First-principles data

1. B₃P₂Sb (Imm2, orthorhombic): r2SCAN meta-GGA d_max from B to its first coordination shell 2.204 Å
2. AlBN₂ (Pmc2₁, orthorhombic), -3.6% biaxial strain parallel to (100): r2SCAN meta-GGA d_max from B to its first coordination shell 1.685 Å, out-of-plane strain normal to (100) 2.182 %
3. B₃N₂P (C222, orthorhombic), at a pressure of 3 GPa: r2SCAN meta-GGA d_max from B to its first coordination shell 1.841 Å, volumetric strain -1.083 %
4. CuAgB₂S₂Se₂ (C2, monoclinic), -1.6% biaxial strain parallel to (010): r2SCAN meta-GGA d_max from B to its first coordination shell 2.102 Å, out-of-plane strain normal to (010) 2.052 %
5. InAlB₂P₄ (Pmm2, orthorhombic), at a pressure of 2.5 GPa: HSE06 hybrid DFT d_max from B to its first coordination shell 2.066 Å, volumetric strain -2.143 %
6. AlBAsSb (Pmm2, orthorhombic): r2SCAN meta-GGA d_max from B to its first coordination shell 2.313 Å
7. TiCuB (Cmcm, orthorhombic), -2.25% biaxial strain parallel to (001): r2SCAN meta-GGA d_max from B to its first coordination shell 1.766 Å, out-of-plane strain normal to (001) 1.357 %
8. GaB3Sb2As2 (Cm), -1% uniaxial strain along [010]: r2SCAN meta-GGA d_max from B to its first coordination shell 2.390 Å, mean lateral strain ε_lat 0.165 %